First-principles data

compound  system  functional  remark  result
4H-SiC  defect pair of antisite silicon on the carbon sublattice and aluminum incorporated on the silicon sublattice, lowest-energy configuration for each charge state  HSE06  the pair may not be bound; not checked against measurements  (0/-1) charge transition level above the VBM at -1.5% hydrostatic volume change 1.502 eV; (0/-1) charge transition level above the VBM at +1.5% hydrostatic volume change 1.432 eV; ε(0/-1) − E$_{VBM}$ at -2% biaxial (001) strain 1.259 eV; ε(0/-1) − E$_{VBM}$ at +2% biaxial (001) strain 1.469 eV; ε(0/-1) − E$_{VBM}$ under [100] uniaxial stress at -1% strain 1.375 eV; ε(0/-1) − E$_{VBM}$ under [100] uniaxial stress at +1% strain 1.450 eV
a-GaZnO (Ga:Zn = 5:1)  O atom (neighbours Ga at 1.86 Å (which has 4 O), Ga at 1.89 Å (4 O), Zn at 1.99 Å (4 O); 2.47 Å from the defect) at an O vacancy (charge +2; the missing O was bonded to 2 Ga and 1 Zn; nearest metals Zn at 2.1 Å, Ga at 2.4 Å, Ga at 2.6 Å, Ga at 2.9 Å and Ga at 3.2 Å)  HSE06 ΔSCF on r2SCAN geometries  not checked against measurements; a learned potential made the glass; without the cell's charged background, about 0.2 eV higher per unit of positive charge  O 1s XPS binding energy shift vs. the mean over O atoms in the defect-free film 0.48 eV